DFT results

non-defect Hf-O bond near the interface of a-InGa3Zn2O8 covered by a-HfO2, 3.0 Å into the amorphous HfO2 from interface 1, total charge 0, reaction: among the atoms of Hf-O + HF, a step that breaks O-Hf, O-H, O-Hf, O-Hf, Hf-O, Hf-O and Hf-F and forms Zn-O, O-Hf, O-Hf, O-Hf, O-Hf, O-Hf, O-H, Hf-F, Hf-O, Hf-F and Hf-O by DFT-HSE06 (remark: one path at one site in one model; may include a change elsewhere in the stack; not checked against measurements) → energy change from the isolated neutral site and gaseous HF to the initial state -0.54 eV, energy of the reaction-path end point relative to the neutral site and HF at infinite separation -0.50 eV
asymmetric 61.9° (1 -5 5)/(-7 -1 1) Σ17 CSL boundary in CoSi2 (CaF2 structure) decorated with O interstitials, site no. 70 of 77 in order of increasing energy from a machine-learning potential, 0.99 solutes per nm² by DFT-r2SCAN (remark: not checked against measurements; may depend on the cell's size) → segregation energy relative to the most stable site in bulk CoSi2 (negative if bound) 0.77 eV
*C2H2 → *CHC + *H over Ru(0001) by RPBE//rev-vdW-DF2 (remark: not checked against measurements) → reaction energy E_rxn, non-interacting separate adsorbates -0.01 eV
diamond-cubic germanium (space group No. 227), N–H defect pair (N_Ge–H_i), at the measured lattice, charge 0, atom: Ge with 3 Ge at 2.42 to 2.43 Å and 1 N at 3.10 Å, 2.0 Å from the defect by r²SCAN ΔSCF (remark: such values missed their lab check; one k-point can split like atoms by about 0.3 eV) → change in germanium 2p binding energy from its perfect-crystal value -0.87 eV, Ge 2p initial-state CLS vs. defect-free bulk -0.76 eV, screening contribution to the Ge 2p binding-energy shift with respect to the pristine crystal -0.11 eV
Si(OSiH3)(NH2)2-NHSiH3 + HF2⁻ reaction in water (Si–N cleavage, silicon oxynitride cluster model), extra explicit waters: 3, etchant: 1 M, mechanism: associative by PBE0-D3(BJ)/SMD//B3LYP-D4 (remark: this method missed its lab check; probably overstates the barrier, as another protonated group would leave first; ωB97M-V's Si-N barriers are far below those from measured etch rates) → ΔG‡ at 25 °C (maximum rise in G from the reactants or any prior minimum) 78.0 kJ mol⁻¹, log10 of the Eyring rate constant per bond (s⁻¹) at 25 °C and 1 M etchant -0.9
cation-deficient wurtzite GaN with 6.25% of cation sites vacant to compensate Hf on 18.8% of cation sites, single-domain, fully relaxed Ga36Hf9N48 supercell, one special quasi-random structure by r²SCAN+rVV10 (remark: not checked against measurements; functionals disagree widely) → e33 1.17 C m⁻²
diamond cubic elemental silicon, interstitial Au (Au_i) by DD-RSH-CAM → Au–Si nearest-neighbour bond length for charge +1 2.42 Å, Au–Si nearest-neighbour bond length for charge 0 2.43 Å
O-site Cl dopant in a-InGaZnO4, E_F at CBM, vs. ½Cl2 and ½O2, original O-site coordination: 1 Ga (1.83 Å) + 3 In (2.11, 2.18, 2.27 Å) by HISS (remark: a learned potential made the glass; not checked against measurements; one site in one model; the ion has left its site, so it's more like an interstitial near a neutral vacancy; includes a lasting rearrangement of the glass) → E_form, charge state -1 2.42 eV